Calculated properties

At the DFT-PBEsol level, orthorhombic SrSn4SeS4 (space group Imm2) (remark: doubtful: the cell and its end members may not have kept one structure) shows a mixing enthalpy with respect to Immm SrSn4Se5 and Immm SrSn4S5 of -2.129 meV per atom.